With vdW-DF-cx, we obtain for N2 O6 Sr1 [Pa3̄] a formation energy of -1.22 eV/atom. In experiments on N2 O6 Sr1 (Pa-3), the formation enthalpy is -975.9 kJ/mol, or -1.124 eV/atom (298 K).